Simulation summary

r2SCAN+rVV10 gives rock-salt BaTe (Fm-3m) a lattice thermal conductivity along a at 300 K by the Boltzmann equation in r2SCAN of 9.78 W/(m K), a lattice thermal conductivity along b at 300 K by the Boltzmann equation in r2SCAN of 9.78 W/(m K), a lattice thermal conductivity along c at 300 K by the Boltzmann equation in r2SCAN of 9.78 W/(m K), a free path beyond which half of the heat is carried at 300 K by the Boltzmann equation in r2SCAN of 39.2 nm, a mean lattice thermal conductivity with one isotope of each element at 300 K by the Boltzmann equation in r2SCAN of 10.06 W/(m K) and a share of the heat-carrying phonons' scattering that is by four-phonon collisions at 300 K by the Boltzmann equation in r2SCAN of 20.3 %.
r2SCAN gives Cu₂CdSn₃S₈ (R3̄m, No. 166) a lattice thermal conductivity along a at 300 K by the Boltzmann equation in r2SCAN of 5.04 W/(m K), a lattice thermal conductivity along b at 300 K by the Boltzmann equation in r2SCAN of 5.04 W/(m K), a lattice thermal conductivity along c at 300 K by the Boltzmann equation in r2SCAN of 1.51 W/(m K), a free path beyond which half of the heat is carried at 300 K by the Boltzmann equation in r2SCAN of 81.9 nm, a mean lattice thermal conductivity with one isotope of each element at 300 K by the Boltzmann equation in r2SCAN of 3.91 W/(m K) and a share of the heat-carrying phonons' scattering that is by four-phonon collisions at 300 K by the Boltzmann equation in r2SCAN of 8.5 %.
r2SCAN predicts that spinel germanium(IV) nitride has a lattice thermal conductivity along a at 300 K by the Boltzmann equation in r2SCAN of 51.81 W/(m K), a lattice thermal conductivity along b at 300 K by the Boltzmann equation in r2SCAN of 51.81 W/(m K), a lattice thermal conductivity along c at 300 K by the Boltzmann equation in r2SCAN of 51.81 W/(m K), a free path beyond which half of the heat is carried at 300 K by the Boltzmann equation in r2SCAN of 267.3 nm, a mean lattice thermal conductivity with one isotope of each element at 300 K by the Boltzmann equation in r2SCAN of 55.48 W/(m K) and a share of the heat-carrying phonons' scattering that is by four-phonon collisions at 300 K by the Boltzmann equation in r2SCAN of 2.1 %.
r2SCAN gives stannite Cu2ZnSiTe4 (I-42m) a lattice thermal conductivity along a at 300 K by the Boltzmann equation in r2SCAN of 9.22 W/(m K), a lattice thermal conductivity along b at 300 K by the Boltzmann equation in r2SCAN of 9.22 W/(m K), a lattice thermal conductivity along c at 300 K by the Boltzmann equation in r2SCAN of 7.31 W/(m K), a free path beyond which half of the heat is carried at 300 K by the Boltzmann equation in r2SCAN of 142.6 nm, a mean lattice thermal conductivity with one isotope of each element at 300 K by the Boltzmann equation in r2SCAN of 8.80 W/(m K) and a share of the heat-carrying phonons' scattering that is by four-phonon collisions at 300 K by the Boltzmann equation in r2SCAN of 15.6 %.
r2SCAN predicts that KNaTiO₃ (C2/c, No. 15) has a lattice thermal conductivity along a at 300 K by the Boltzmann equation in r2SCAN of 3.20 W/(m K), a lattice thermal conductivity along b at 300 K by the Boltzmann equation in r2SCAN of 3.00 W/(m K), a lattice thermal conductivity along c at 300 K by the Boltzmann equation in r2SCAN of 6.05 W/(m K), a free path beyond which half of the heat is carried at 300 K by the Boltzmann equation in r2SCAN of 12.3 nm, a mean lattice thermal conductivity with one isotope of each element at 300 K by the Boltzmann equation in r2SCAN of 4.05 W/(m K) and a share of the heat-carrying phonons' scattering that is by four-phonon collisions at 300 K by the Boltzmann equation in r2SCAN of 15.6 %.
r2SCAN+rVV10 gives AgGaTeS (Cc, No. 9) a lattice thermal conductivity along a at 300 K by the Boltzmann equation in r2SCAN of 0.88 W/(m K), a lattice thermal conductivity along b at 300 K by the Boltzmann equation in r2SCAN of 0.83 W/(m K), a lattice thermal conductivity along c at 300 K by the Boltzmann equation in r2SCAN of 1.08 W/(m K), a free path beyond which half of the heat is carried at 300 K by the Boltzmann equation in r2SCAN of 15.8 nm, a mean lattice thermal conductivity with one isotope of each element at 300 K by the Boltzmann equation in r2SCAN of 0.91 W/(m K) and a share of the heat-carrying phonons' scattering that is by four-phonon collisions at 300 K by the Boltzmann equation in r2SCAN of 24.6 %.
r2SCAN gives Hf₃SiO₈ (P4̄3m, No. 215) a lattice thermal conductivity along a at 300 K by the Boltzmann equation in r2SCAN of 6.40 W/(m K), a lattice thermal conductivity along b at 300 K by the Boltzmann equation in r2SCAN of 6.40 W/(m K), a lattice thermal conductivity along c at 300 K by the Boltzmann equation in r2SCAN of 6.40 W/(m K), a free path beyond which half of the heat is carried at 300 K by the Boltzmann equation in r2SCAN of 18.6 nm, a mean lattice thermal conductivity with one isotope of each element at 300 K by the Boltzmann equation in r2SCAN of 6.42 W/(m K) and a share of the heat-carrying phonons' scattering that is by four-phonon collisions at 300 K by the Boltzmann equation in r2SCAN of 9.1 %.
r2SCAN gives DyScS₃ (Pnma, No. 62) a lattice thermal conductivity along a at 300 K by the Boltzmann equation in r2SCAN of 2.26 W/(m K), a lattice thermal conductivity along b at 300 K by the Boltzmann equation in r2SCAN of 2.19 W/(m K), a lattice thermal conductivity along c at 300 K by the Boltzmann equation in r2SCAN of 1.97 W/(m K), a free path beyond which half of the heat is carried at 300 K by the Boltzmann equation in r2SCAN of 13.2 nm, a mean lattice thermal conductivity with one isotope of each element at 300 K by the Boltzmann equation in r2SCAN of 2.16 W/(m K) and a share of the heat-carrying phonons' scattering that is by four-phonon collisions in r2SCAN at 300 K of 14.41 %.
r2SCAN+rVV10 gives Lu₃CuGeSe₇ (P6₃, No. 173) a lattice thermal conductivity along a at 300 K by the Boltzmann equation in r2SCAN of 0.86 W/(m K), a lattice thermal conductivity along b at 300 K by the Boltzmann equation in r2SCAN of 0.86 W/(m K), a lattice thermal conductivity along c at 300 K by the Boltzmann equation in r2SCAN of 1.01 W/(m K), a free path beyond which half of the heat is carried at 300 K by the Boltzmann equation in r2SCAN of 19.9 nm, a mean lattice thermal conductivity with one isotope of each element at 300 K by the Boltzmann equation in r2SCAN of 0.92 W/(m K) and a share of the heat-carrying phonons' scattering that is by four-phonon collisions at 300 K by the Boltzmann equation in r2SCAN of 12.4 %.
r2SCAN gives Ra8In8O19 (Cm) a lattice thermal conductivity along a at 300 K by the Boltzmann equation in r2SCAN of 1.55 W/(m K), a lattice thermal conductivity along b at 300 K by the Boltzmann equation in r2SCAN of 1.19 W/(m K), a lattice thermal conductivity along c at 300 K by the Boltzmann equation in r2SCAN of 1.76 W/(m K), a free path beyond which half of the heat is carried at 300 K by the Boltzmann equation in r2SCAN of 29.6 nm, a mean lattice thermal conductivity with one isotope of each element at 300 K by the Boltzmann equation in r2SCAN of 1.50 W/(m K) and a share of the heat-carrying phonons' scattering that is by four-phonon collisions at 300 K by the Boltzmann equation in r2SCAN of 10.4 %.
r2SCAN predicts that Mg2SnGeP4 (I-4) has a lattice thermal conductivity along a at 300 K by the Boltzmann equation in r2SCAN of 17.74 W/(m K), a lattice thermal conductivity along b at 300 K by the Boltzmann equation in r2SCAN of 17.74 W/(m K), a lattice thermal conductivity along c at 300 K by the Boltzmann equation in r2SCAN of 19.37 W/(m K), a free path beyond which half of the heat is carried at 300 K by the Boltzmann equation in r2SCAN of 214.0 nm, a mean lattice thermal conductivity with one isotope of each element at 300 K by the Boltzmann equation in r2SCAN of 19.32 W/(m K) and a share of the heat-carrying phonons' scattering that is by four-phonon collisions at 300 K by the Boltzmann equation in r2SCAN of 6.3 %.
r2SCAN predicts that CaGaO(BO₃) (Ccc2, No. 37) has a lattice thermal conductivity along a at 300 K by the Boltzmann equation in r2SCAN of 3.31 W/(m K), a lattice thermal conductivity along b at 300 K by the Boltzmann equation in r2SCAN of 3.00 W/(m K), a lattice thermal conductivity along c at 300 K by the Boltzmann equation in r2SCAN of 4.07 W/(m K), a free path beyond which half of the heat is carried at 300 K by the Boltzmann equation in r2SCAN of 40.8 nm, a mean lattice thermal conductivity with one isotope of each element at 300 K by the Boltzmann equation in r2SCAN of 3.48 W/(m K) and a share of the heat-carrying phonons' scattering that is by four-phonon collisions at 300 K by the Boltzmann equation in r2SCAN of 16.0 %.
r2SCAN predicts that Al2SiS (I-42d) has a lattice thermal conductivity along a at 300 K by the Boltzmann equation in r2SCAN of 24.14 W/(m K), a lattice thermal conductivity along b at 300 K by the Boltzmann equation in r2SCAN of 24.14 W/(m K), a lattice thermal conductivity along c at 300 K by the Boltzmann equation in r2SCAN of 23.68 W/(m K), a free path beyond which half of the heat is carried at 300 K by the Boltzmann equation in r2SCAN of 109.3 nm, a mean lattice thermal conductivity with one isotope of each element at 300 K by the Boltzmann equation in r2SCAN of 24.16 W/(m K) and a share of the heat-carrying phonons' scattering that is by four-phonon collisions at 300 K by the Boltzmann equation in r2SCAN of 7.8 %.
r2SCAN predicts that ZnInAlTe₄ (I4̄, No. 82) has a lattice thermal conductivity along a at 300 K by the Boltzmann equation in r2SCAN of 4.54 W/(m K), a lattice thermal conductivity along b at 300 K by the Boltzmann equation in r2SCAN of 4.54 W/(m K), a lattice thermal conductivity along c at 300 K by the Boltzmann equation in r2SCAN of 5.38 W/(m K), a free path beyond which half of the heat is carried at 300 K by the Boltzmann equation in r2SCAN of 107.2 nm, a mean lattice thermal conductivity with one isotope of each element at 300 K by the Boltzmann equation in r2SCAN of 4.90 W/(m K) and a share of the heat-carrying phonons' scattering that is by four-phonon collisions at 300 K by the Boltzmann equation in r2SCAN of 8.8 %.
r2SCAN gives Sr3Al2O6 (I4/mmm) a lattice thermal conductivity along a at 300 K by the Boltzmann equation in r2SCAN of 10.23 W/(m K), a lattice thermal conductivity along b at 300 K by the Boltzmann equation in r2SCAN of 10.23 W/(m K), a lattice thermal conductivity along c at 300 K by the Boltzmann equation in r2SCAN of 6.32 W/(m K), a free path beyond which half of the heat is carried at 300 K by the Boltzmann equation in r2SCAN of 20.0 nm, a mean lattice thermal conductivity with one isotope of each element at 300 K by the Boltzmann equation in r2SCAN of 8.96 W/(m K) and a share of the heat-carrying phonons' scattering that is by four-phonon collisions at 300 K by the Boltzmann equation in r2SCAN of 4.2 %.
r2SCAN gives Y₄O₄S₃ (Amm2, No. 38) a lattice thermal conductivity along a at 300 K by the Boltzmann equation in r2SCAN of 7.58 W/(m K), a lattice thermal conductivity along b at 300 K by the Boltzmann equation in r2SCAN of 9.61 W/(m K), a lattice thermal conductivity along c at 300 K by the Boltzmann equation in r2SCAN of 3.82 W/(m K), a free path beyond which half of the heat is carried at 300 K by the Boltzmann equation in r2SCAN of 22.0 nm, a mean lattice thermal conductivity with one isotope of each element at 300 K by the Boltzmann equation in r2SCAN of 7.03 W/(m K) and a share of the heat-carrying phonons' scattering that is by four-phonon collisions at 300 K by the Boltzmann equation in r2SCAN of 5.2 %.
r2SCAN predicts that wolframite-type indium niobate has a lattice thermal conductivity along a at 300 K by the Boltzmann equation in r2SCAN of 10.17 W/(m K), a lattice thermal conductivity along b at 300 K by the Boltzmann equation in r2SCAN of 6.84 W/(m K), a lattice thermal conductivity along c at 300 K by the Boltzmann equation in r2SCAN of 12.23 W/(m K), a free path beyond which half of the heat is carried at 300 K by the Boltzmann equation in r2SCAN of 37.5 nm, a mean lattice thermal conductivity with one isotope of each element at 300 K by the Boltzmann equation in r2SCAN of 9.76 W/(m K) and a share of the heat-carrying phonons' scattering that is by four-phonon collisions at 300 K by the Boltzmann equation in r2SCAN of 4.3 %.
r2SCAN predicts that CsLuCdTe3 (Cmcm) has a lattice thermal conductivity along a at 300 K by the Boltzmann equation in r2SCAN of 1.34 W/(m K), a lattice thermal conductivity along b at 300 K by the Boltzmann equation in r2SCAN of 0.33 W/(m K), a lattice thermal conductivity along c at 300 K by the Boltzmann equation in r2SCAN of 0.84 W/(m K), a free path beyond which half of the heat is carried at 300 K by the Boltzmann equation in r2SCAN of 11.6 nm, a mean lattice thermal conductivity with one isotope of each element at 300 K by the Boltzmann equation in r2SCAN of 0.84 W/(m K) and a share of the heat-carrying phonons' scattering that is by four-phonon collisions at 300 K by the Boltzmann equation in r2SCAN of 16.4 %.
r2SCAN gives monoclinic copper germanium sulfide (Cc, No. 9) a lattice thermal conductivity along a at 300 K by the Boltzmann equation in r2SCAN of 6.18 W/(m K), a lattice thermal conductivity along b at 300 K by the Boltzmann equation in r2SCAN of 5.95 W/(m K), a lattice thermal conductivity along c at 300 K by the Boltzmann equation in r2SCAN of 6.14 W/(m K), a free path beyond which half of the heat is carried at 300 K by the Boltzmann equation in r2SCAN of 136.5 nm, a mean lattice thermal conductivity with one isotope of each element at 300 K by the Boltzmann equation in r2SCAN of 6.05 W/(m K) and a share of the heat-carrying phonons' scattering that is by four-phonon collisions at 300 K by the Boltzmann equation in r2SCAN of 13.0 %. As measured, Cu2GeS3 (Cc) has a thermal conductivity of 1.2 W/(m K) (polycrystal, 298 K).
r2SCAN gives tetragonal lithium metaborate a lattice thermal conductivity along a at 300 K by the Boltzmann equation in r2SCAN of 34.58 W/(m K), a lattice thermal conductivity along b at 300 K by the Boltzmann equation in r2SCAN of 34.58 W/(m K), a lattice thermal conductivity along c at 300 K by the Boltzmann equation in r2SCAN of 37.73 W/(m K), a free path beyond which half of the heat is carried at 300 K by the Boltzmann equation in r2SCAN of 71.4 nm, a mean lattice thermal conductivity with one isotope of each element at 300 K by the Boltzmann equation in r2SCAN of 36.85 W/(m K) and a share of the heat-carrying phonons' scattering that is by four-phonon collisions at 300 K by the Boltzmann equation in r2SCAN of 3.9 %.
r2SCAN gives BiScTeO₆ (P3̄1c, No. 163) a lattice thermal conductivity along a at 300 K by the Boltzmann equation in r2SCAN of 3.71 W/(m K), a lattice thermal conductivity along b at 300 K by the Boltzmann equation in r2SCAN of 3.71 W/(m K), a lattice thermal conductivity along c at 300 K by the Boltzmann equation in r2SCAN of 3.32 W/(m K), a free path beyond which half of the heat is carried at 300 K by the Boltzmann equation in r2SCAN of 15.0 nm, a mean lattice thermal conductivity with one isotope of each element at 300 K by the Boltzmann equation in r2SCAN of 3.59 W/(m K) and a share of the heat-carrying phonons' scattering that is by four-phonon collisions at 300 K by the Boltzmann equation in r2SCAN of 7.9 %.
r2SCAN gives Mg₃Se₂S (Cc, No. 9) a lattice thermal conductivity along a at 300 K by the Boltzmann equation in r2SCAN of 13.73 W/(m K), a lattice thermal conductivity along b at 300 K by the Boltzmann equation in r2SCAN of 11.61 W/(m K), a lattice thermal conductivity along c at 300 K by the Boltzmann equation in r2SCAN of 13.63 W/(m K), a free path beyond which half of the heat is carried at 300 K by the Boltzmann equation in r2SCAN of 136.9 nm, a mean lattice thermal conductivity with one isotope of each element at 300 K by the Boltzmann equation in r2SCAN of 13.47 W/(m K) and a share of the heat-carrying phonons' scattering that is by four-phonon collisions at 300 K by the Boltzmann equation in r2SCAN of 9.7 %.
r2SCAN gives ternary skutterudite Rh₂Ge₃Se₃ a lattice thermal conductivity along a at 300 K by the Boltzmann equation in r2SCAN of 9.51 W/(m K), a lattice thermal conductivity along b at 300 K by the Boltzmann equation in r2SCAN of 9.51 W/(m K), a lattice thermal conductivity along c at 300 K by the Boltzmann equation in r2SCAN of 9.62 W/(m K), a free path beyond which half of the heat is carried at 300 K by the Boltzmann equation in r2SCAN of 105.2 nm, a mean lattice thermal conductivity with one isotope of each element at 300 K by the Boltzmann equation in r2SCAN of 9.97 W/(m K) and a share of the heat-carrying phonons' scattering that is by four-phonon collisions at 300 K by the Boltzmann equation in r2SCAN of 3.0 %.
r2SCAN+rVV10 gives Nd2O2S (P-3m1) a lattice thermal conductivity along a at 300 K by the Boltzmann equation in r2SCAN of 17.62 W/(m K), a lattice thermal conductivity along b at 300 K by the Boltzmann equation in r2SCAN of 17.62 W/(m K), a lattice thermal conductivity along c at 300 K by the Boltzmann equation in r2SCAN of 12.39 W/(m K), a free path beyond which half of the heat is carried at 300 K by the Boltzmann equation in r2SCAN of 82.2 nm, a mean lattice thermal conductivity with one isotope of each element at 300 K by the Boltzmann equation in r2SCAN of 16.35 W/(m K) and a share of the heat-carrying phonons' scattering that is by four-phonon collisions at 300 K by the Boltzmann equation in r2SCAN of 4.0 %.
r2SCAN gives GeTeO₅ (P2₁, No. 4) a lattice thermal conductivity along a at 300 K by the Boltzmann equation in r2SCAN of 3.41 W/(m K), a lattice thermal conductivity along b at 300 K by the Boltzmann equation in r2SCAN of 6.69 W/(m K), a lattice thermal conductivity along c at 300 K by the Boltzmann equation in r2SCAN of 2.88 W/(m K), a free path beyond which half of the heat is carried at 300 K by the Boltzmann equation in r2SCAN of 15.4 nm, a mean lattice thermal conductivity with one isotope of each element at 300 K by the Boltzmann equation in r2SCAN of 4.37 W/(m K) and a share of the heat-carrying phonons' scattering that is by four-phonon collisions at 300 K by the Boltzmann equation in r2SCAN of 39.5 %.
r2SCAN+rVV10 gives niobium tetraiodide (Cmc2₁, No. 36) a lattice thermal conductivity along a at 300 K by the Boltzmann equation in r2SCAN of 2.83 W/(m K), a lattice thermal conductivity along b at 300 K by the Boltzmann equation in r2SCAN of 0.60 W/(m K), a lattice thermal conductivity along c at 300 K by the Boltzmann equation in r2SCAN of 0.45 W/(m K), a free path beyond which half of the heat is carried at 300 K by the Boltzmann equation in r2SCAN of 17.3 nm, a mean lattice thermal conductivity with one isotope of each element at 300 K by the Boltzmann equation in r2SCAN of 1.29 W/(m K) and a share of the heat-carrying phonons' scattering that is by four-phonon collisions at 300 K by the Boltzmann equation in r2SCAN of 13.7 %.
r2SCAN gives karrooite (magnesium dititanate) a lattice thermal conductivity along a at 300 K by the Boltzmann equation in r2SCAN of 10.86 W/(m K), a lattice thermal conductivity along b at 300 K by the Boltzmann equation in r2SCAN of 9.18 W/(m K), a lattice thermal conductivity along c at 300 K by the Boltzmann equation in r2SCAN of 9.61 W/(m K), a free path beyond which half of the heat is carried at 300 K by the Boltzmann equation in r2SCAN of 69.3 nm, a mean lattice thermal conductivity with one isotope of each element at 300 K by the Boltzmann equation in r2SCAN of 9.92 W/(m K) and a share of the heat-carrying phonons' scattering that is by four-phonon collisions at 300 K by the Boltzmann equation in r2SCAN of 7.6 %.
r2SCAN predicts that Ag₆MnTaSe₈ (F4̄3m, No. 216) (remark: without scattering by spins) has a lattice thermal conductivity along a at 300 K by the Boltzmann equation in r2SCAN of 0.95 W/(m K), a lattice thermal conductivity along b at 300 K by the Boltzmann equation in r2SCAN of 0.95 W/(m K), a lattice thermal conductivity along c at 300 K by the Boltzmann equation in r2SCAN of 0.95 W/(m K), a mean lattice thermal conductivity with one isotope of each element at 300 K by the Boltzmann equation in r2SCAN of 0.95 W/(m K) and a lattice thermal conductivity in its best direction at 300 K by the Boltzmann equation in r2SCAN of 0.95 W/(m K).
r2SCAN gives zircon-type YAsO4 (I41/amd) a lattice thermal conductivity along a at 300 K by the Boltzmann equation in r2SCAN of 11.07 W/(m K), a lattice thermal conductivity along b at 300 K by the Boltzmann equation in r2SCAN of 11.07 W/(m K), a lattice thermal conductivity along c at 300 K by the Boltzmann equation in r2SCAN of 17.95 W/(m K), a free path beyond which half of the heat is carried at 300 K by the Boltzmann equation in r2SCAN of 35.8 nm, a mean lattice thermal conductivity with one isotope of each element at 300 K by the Boltzmann equation in r2SCAN of 13.38 W/(m K) and a share of the heat-carrying phonons' scattering that is by four-phonon collisions at 300 K by the Boltzmann equation in r2SCAN of 5.8 %.
r2SCAN predicts that LiCaN (Pnma, No. 62) has a lattice thermal conductivity along a at 300 K by the Boltzmann equation in r2SCAN of 8.24 W/(m K), a lattice thermal conductivity along b at 300 K by the Boltzmann equation in r2SCAN of 11.89 W/(m K), a lattice thermal conductivity along c at 300 K by the Boltzmann equation in r2SCAN of 6.91 W/(m K), a free path beyond which half of the heat is carried at 300 K by the Boltzmann equation in r2SCAN of 24.2 nm, a mean lattice thermal conductivity with one isotope of each element at 300 K by the Boltzmann equation in r2SCAN of 9.17 W/(m K) and a share of the heat-carrying phonons' scattering that is by four-phonon collisions at 300 K by the Boltzmann equation in r2SCAN of 3.6 %.
r2SCAN gives Lu₂ZrO₅ (Cmcm, No. 63) a lattice thermal conductivity along a at 300 K by the Boltzmann equation in r2SCAN of 12.77 W/(m K), a lattice thermal conductivity along b at 300 K by the Boltzmann equation in r2SCAN of 8.70 W/(m K), a lattice thermal conductivity along c at 300 K by the Boltzmann equation in r2SCAN of 13.74 W/(m K), a free path beyond which half of the heat is carried at 300 K by the Boltzmann equation in r2SCAN of 83.1 nm, a mean lattice thermal conductivity with one isotope of each element at 300 K by the Boltzmann equation in r2SCAN of 11.76 W/(m K) and a share of the heat-carrying phonons' scattering that is by four-phonon collisions at 300 K by the Boltzmann equation in r2SCAN of 5.8 %.
r2SCAN+rVV10 gives GaSiTe (R3̄m, No. 166) a lattice thermal conductivity along a at 300 K by the Boltzmann equation in r2SCAN of 33.66 W/(m K), a lattice thermal conductivity along b at 300 K by the Boltzmann equation in r2SCAN of 33.66 W/(m K), a lattice thermal conductivity along c at 300 K by the Boltzmann equation in r2SCAN of 2.40 W/(m K), a free path beyond which half of the heat is carried at 300 K by the Boltzmann equation in r2SCAN of 149.2 nm, a mean lattice thermal conductivity with one isotope of each element at 300 K by the Boltzmann equation in r2SCAN of 26.69 W/(m K) and a share of the heat-carrying phonons' scattering that is by four-phonon collisions at 300 K by the Boltzmann equation in r2SCAN of 15.7 %.